First-principles data

Within rev-vdW-DF2, Cd substituting for Pd in LaPd2Ge in Pnma (1 in 16) is found to have a near-Fermi-level density of states (DOS, window half-width ≈ 0.4 eV) of 0.455 states/eV per atom.